HISS gives Mg at the Si position paired with the H interstitial (Mg_Si–H_i) in 4H-SiC (cubic-like Si lattice site (k), N↑ − N↓ = 2 at charge +1 and 1 at charge 0 (moments in μB), local-minimum but not lowest-energy structure at charge +1) (remark: the carrier moves to other atoms on the way, and a lower barrier may exist; such barriers missed their lab check, and real ones can be far lower) a classical capture barrier from the configuration-coordinate curves (hole capture at charge 0) of 0.00 eV and a Marcus capture barrier (hole capture at charge 0) of 0.00 eV.